Calculated properties

GGA-PBE gives Ta3B2As2 (P-6m2, #187) a bulk modulus of 213 GPa. r²SCAN predicts that Ba8Mn2O9 (P-3m1) has a density of 5.58 g/cm³, an energy above competing phases of 73 meV/atom and a cohesive energy of 5.02 eV/atom. GGA-PBE predicts that Ce2Os3Pt (P63/mmc) (no spin) has a volume of 18.7 Å³/atom. GGA-PBE predicts that Sm2Ti2O5S2 (I4/mmm, #139) has a formation energy of -2.89 eV/atom. r2SCAN+rVV10 predicts that AgAsSe2 (R3m) has a density of 6.11 g/cm³, an energy above competing phases of 96 meV/atom and a cohesive energy of 2.95 eV/atom. GGA-PBE predicts that Ba3SiO4I2 (P-1, #2) has a formation energy of -2.65 eV/atom. r2SCAN+U predicts that Cr2OCl2 (C2/c, #15) has a formation energy of -1.53 eV/atom. r²SCAN predicts that AuCN (P6mm, #183) has a density of 7.10 g/cm³, an energy above competing phases of 364 meV/atom and a cohesive energy of 4.90 eV/atom. In experiments on it, the density is 7.12 g/cm³ (hexagonal). HSE gives BaAgCuO4 (barium silver copper oxide) (Amm2, #38) a theoretical band gap of 2.46 eV. r2SCAN+rVV10 gives Ag3FeCl6 (silver iron chloride) (R-3, #148) a formation energy of -0.85 eV/atom. r²SCAN predicts that Ca3UO6 (calcium uranium oxide) (R-3, #148) has a density of 4.95 g/cm³, an energy above competing phases of -44 meV/atom and a cohesive energy of 6.30 eV/atom. r2SCAN+D4 predicts that As2F8 (P1) has a net magnetic moment of 0.00 μB/atom. r2SCAN+rVV10 predicts that GaIr3Se5 (gallium iridium selenide) (Pmn2_1, #31) has a formation energy of -0.43 eV/atom. r2SCAN+U+rVV10 predicts that LaAcNi2O5 (lanthanum actinium nickel oxide) (P4/mmm, #123) has a volume of 12.8 Å³/atom. r2SCAN+rVV10 gives MnIrP (P4/nmm) a net magnetic moment of 0.00 μB/atom. r²SCAN predicts that ThMn2SnC (thorium manganese tin carbide) (Cmcm, #63) has a net magnetic moment of 0.00 μB/atom. r²SCAN predicts that V3Os4Si (vanadium osmium silicide) (Im-3m, #229) has a formation energy of -0.35 eV/atom. HSE gives monoclinic Rb2KLuF6 a net magnetic moment of 0.00 μB/atom. GGA-PBE predicts that Li4Ba3Sb4 (Immm) has a formation energy of -0.91 eV/atom. r2SCAN+rVV10 gives U2CoBiSb3 (uranium cobalt bismuth antimonide) (P-4m2, #115) a volume of 25.2 Å³/atom. r²SCAN predicts that NbSiP (P4/nmm, #129) has a density of 5.54 g/cm³, an energy above competing phases of 16 meV/atom, a cohesive energy of 5.55 eV/atom and a states at Fermi level of 0.23 per eV per atom. r²SCAN gives LiMn2CuP2 (lithium manganese copper phosphide) (P-4m2, #115) a density of 4.43 g/cm³ and a cohesive energy of 3.67 eV/atom. r²SCAN predicts that CoCr5S8 (P-1) has a density of 4.20 g/cm³, an energy above competing phases of 17 meV/atom and a cohesive energy of 4.23 eV/atom. r2SCAN+U gives InCrF6 (indium chromium fluoride) (R-3, #148) a theoretical band gap of 3.53 eV.